Calculated properties

Compound  Case  Functional  Remark  Lattice constant a [Å]
cubic rocksalt (B1) AlN with magnesium and vanadium substituting 16.7% and 8.33% of the cations, respectively  zero pressure, one Al$_{36}$Mg$_{8}$V$_{4}$N$_{48}$ SQS  r2SCAN  not checked against measurements  4.098